OH-terminated amorphous SiO2 (4.1 OH nm⁻²), reaction O-[C5H13O2Si]* + Ru(EtCp)2 → O-Ru(EtCp)* + [C5H13O2Si]EtCp (Ru(EtCp)2 = bis(ethylcyclopentadienyl)ruthenium) at a full inhibitor layer of trimethoxy(propyl)silane (bound by Si(nPr)(OMe)3 + H* → SiC5H13O2* + CH4O; 2.8 per nm²), less one molecule per cell,, 1.45 nm² cell, gas at 10 Pa; transition-state theory on HSE06-D3(BJ)//r²SCAN+rVV10 (remark: not checked against measurements; from a constrained structure, not a true saddle; one patch of a glass that a learned potential made; the final products' energy is unknown; the slab has a lower form; with estimated vibrations); log10 of the net rate per site in s⁻¹ at 150 °C, ignoring competing reactions: -59.0; log10 of the net rate per site in s⁻¹ at 250 °C, ignoring competing reactions: -48.4; log10 of the net rate per site in s⁻¹ at 350 °C, ignoring competing reactions: -41.1